DFT results

Q: What does DFT-r2SCAN give for SnZn19CuGe19N40 (space group P1, triclinic) (remark: the magnetic order is undecided)?
A: The largest atom-resolved magnetic moment is 0.55 μB, the magnetisation μ_0M is 0.01 T and the magnetic energy difference ΔE = E_other − E_FM (lowest-energy other order) is 0.0 meV per magnetic atom.

Task: estimate the DFT-r2SCAN result for Mg7Ni3O10 (magnesium nickel oxide) (space group Fdd2, orthorhombic).
Answer: calculated E_g^dir 1.80 eV